Calculated properties

When the reaction O-SiH2(OH)* + H2O → O-SiH(OH)2* + H2 (co-reactant's ligand exchange; following O-H* + SiH2(NEt2)2 → O-SiH2(NEt2)* + HNEt2 and then O-SiH2(NEt2)* + H2O → O-SiH2(OH)* + HNEt2; the grafted Si is bonded to one O of the surface) on (101) face of α-cristobalite (SiO2) bearing 4.9 single silanols (≡Si–OH) per square nanometre (1.63 nm² cell) is calculated with r2SCAN+rVV10, the lower bound on the imaginary frequency of the transition state is 913 cm⁻¹.

When the etch step (*Si)GeF3 + *Ge-F → *Si + *Ge + GeF4(g) (GeF4 leaving, with a neighbour's F; once the site has reacted with 2 F2) on (100) surface of Si0.5Ge0.5 in the 2×1 reconstruction with one F at each end of every dimer (at the Ge that starts bonded to F at 1.70, F at 1.76, F at 1.76, F at 2.27 and Si at 2.37 Å, whose 2.37 Å bond breaks, 1.22 nm² cell) is calculated with r2SCAN+rVV10 (remark: one random arrangement of the alloy; the saddle covers only a later part of the step; so low a frequency is only rough), the lower bound on the imaginary frequency of the transition state is 72 cm⁻¹.

When the etch step (*Ge)(*GeH)2GeH + Br(g) → (*Ge)(*GeH)2Ge• + HBr(g) (Br• taking H) on hydrogen-terminated germanium (110) with one Ge-H bond per top-layer atom (1.36 nm² cell) is calculated with r2SCAN+rVV10 (remark: other bonds change too; the etchant has already bound at the start; the saddle may be that of another motion; so low a frequency is only rough), the lower bound on the imaginary frequency of the transition state is 18 cm⁻¹.

We ran r2SCAN+rVV10 on the etch step (*Si)(*SiH)SiBr2 + HBr(g) → (*SiH)SiBr3 + *SiH (HBr breaking the Si-Si back bond; once the site has reacted with 1 HBr) on Si(110), with one H on each top Si atom (1.25 nm² cell) (remark: so low a frequency is only rough) and found that its lower bound on the imaginary frequency of the transition state is 102 cm⁻¹.